With DFT-r2SCAN, we obtain for P on Si's site next to P on Si's site in ZrSiO4 in I41/amd a transition level above valence band (+2/0) of 4.55 eV and a transition level above valence band (0/-2) of 4.96 eV. Calculations on a phosphorus monovacancy in MgP2 in P43212, tetragonal (site 8b at 0.02 0.02 0.63) with DFT-HSE06 yield a transition level above valence band (+1/0) of 1.22 eV, a transition level below conduction band (+1/0) of 0.94 eV, a transition level above valence band (0/-1) of 1.23 eV and a transition level below conduction band (0/-1) of 0.93 eV.